Computed values

Crystal	Symmetry	Case	Method	Result
cubic perovskite BaMoO₃	-	P = 20 GPa	PW91+U	mean density of states in a window of roughly ±0.2 eV centred on E_F 0.345 states/eV per atom
Al₂GaSb₃	P3m1	-	PBE	c33 96.94 GPa; c44 25.68 GPa
HfN₂Nb	P4/mmm	-	PBE	mean density of states in a window of roughly ±0.2 eV centred on E_F 0.436 states/eV per atom
NbSi7C8	P3m1	-	PW91	theoretical energy band gap 0.00 eV